## Zr3PtNi2Zn3 [P-62m], (10-10) surface, 12.0 Å film
DFT-HSE06 results
near-Fermi-level density of states (DOS, window half-width ≈ 0.2 eV): 0.550 states/eV per atom

## Cr-Ir compound CrIr2 [Cmcm], (001) face, slab thickness = 6.4 Å
DFT-HSE06 results
calculated bandgap: 0.00 eV

## La-Ga-Sn compound La6GaSn2 [P-62m], (10-10) face, slab thickness = 7.1 Å
DFT-HSE06 results
remark: doubtful: it includes the strain energy of another functional's geometry
surface energy γ: 0.90 J/m^2

## lutetium indium oxide LuInO3 [Pnma], (001) face, slab thickness = 10.8 Å
DFT-PBEsol results
E_vac − E_CBM: 4.27 eV

## HfTa2SiGe [Pmc21]
MS2 results
near-Fermi-level density of states (DOS, window half-width ≈ 0.4 eV): 0.315 states/eV per atom

## scandium zirconium manganese arsenide Sc3Zr3MnAs2 [P31m], tantalum substituting for zirconium (TaZr), on 1 of 9 sublattice sites
r2SCAN+rVV10+SOC results
near-Fermi-level density of states (DOS, window half-width ≈ 0.4 eV): 0.973 states/eV per atom

## zinc rhenium fluoride ZnReF6 [R-3], silver substituting for zinc (AgZn), on 1 of 4 sublattice sites
DFT-PBEsol results
total magnetic moment per cell: 11 Bohr magnetons
maximum local spin moment: 1.704 Bohr magnetons

## Pt-In compound Pt3In2 [P63/mmc], tantalum substituting for indium (TaIn) (site 2 of 3), on 1 of 16 sublattice sites
DFT-r2SCAN results
lattice parameter a: 5.609 Å
c-axis lattice parameter: 13.82 Å
mean dopant-site bond length (CN = 6): 2.654 Å
relative variation of the volume per atom: -0.146 %

## zirconium iridium phosphide ZrIr5P [P4/mmm], neutral antisite iridium on the zirconium sublattice (IrZr), supercell size: 28 atoms
DFT-PBEsol results
near-Fermi-level density of states (DOS, window half-width ≈ 0.4 eV): 0.627 states/eV per atom

## Cu3TaSe2Te2 [Cmm2], Zn substituting for Cu (site 2 of 2), 1 in 12
DFT-HSE06 results
remark: doubtful: it includes the strain energy of another functional's geometry
substitutional energy: 1.23 eV

## rubidium potassium zinc phosphide RbKZn2P2 [P-3m1], (11-20) face, slab thickness = 4.0 Å
DFT-r2SCAN results
E_vac − E_CBM: 1.37 eV

## palladium zinc selenide Pd8Zn2Se [P4/mmm], phosphorus substituting for selenium (PSe), on 1 of 4 sublattice sites
PET-OMat-S (machine-learned potential) results
substitutional energy: -1.16 eV

## V-Rh-Pd compound V2RhPd2 [I4/mmm], (101) face, slab thickness = 8.0 Å
DFT-r2SCAN results
remark: doubtful
electron work function: 4.37 eV

## InGa3N3As [Cm]
r2SCAN+D4 results
near-Fermi-level density of states (DOS, window half-width ≈ 0.2 eV): 0.049 states/eV per atom

## La-Ag-In-Ga compound LaAgInGa [F-43m], cadmium substituting for indium (CdIn), 6.25% Cd-doped
DFT-r2SCAN results
calculated HOMO-LUMO gap: 0.000 eV

## Au-Ga-Sn compound Au2GaSn2 [Cmc21], (010) face, slab thickness = 13.0 Å
MGGAC results
electron work function: 4.48 eV

## kurgantaite SrCaH2B5O10Cl, aluminum substituting for boron (AlB) (site 5 of 5), on 1 of 10 sublattice sites
SCAN0 results
calculated largest spacing between adjacent energy levels near the Fermi level: 7.939 eV
calculated HOMO-LUMO gap: 7.939 eV

## Nb-W-Mo compound NbWMo2 [F-43m], zirconium substituting for tungsten (ZrW), on 1 of 8 sublattice sites
PET-OMat-S (machine-learned potential) results
substitutional energy: 0.40 eV

## Ta-Nb-Ni compound Ta3NbNi12 [Immm]
DFT-PBEsol results
near-Fermi-level density of states (DOS, window half-width ≈ 0.4 eV): 0.459 states/eV per atom
mixing energy relative to TaNi3 and NbNi3 in the I4/mmm structure: 0.052 meV per atom

## magnesium bismuthide [R-3c]
DFT-r2SCAN results
ΔE_f: -0.28 eV/atom
experiment: Mg3Bi2 (La2O3 type (D5_2), P-3m1): formation enthalpy = -155 kJ/mol, or -0.321 eV/atom (298 K)

## magnesium molybdenum fluoride MgMoF6 [C2/m], two-dimensional (2D) nanosheet, 2 layers thick
DFT (LDA) results
calculated bandgap: 0.00 eV

## Cd3Hg3S5Te [P3m1], neutral Cd interstitial, 36-atom cell
DFT-HSE06 results
calculated largest spacing between adjacent energy levels near the Fermi level: 0.570 eV
calculated HOMO-LUMO gap: 0.570 eV

## Cd2SnO4 [Pbam], neutral Ti interstitial, 28-atom cell, from the pure elements
BLYP results
remark: doubtful: it includes the strain energy of another functional's geometry
formation enthalpy: 2.83 eV

## Co-Pt-Ni compound Co4PtNi4 [I4/mmm], (110) face, slab thickness = 10.6 Å
DFT-r2SCAN results
geometric slab thickness excluding atomic radii: 8.896 Å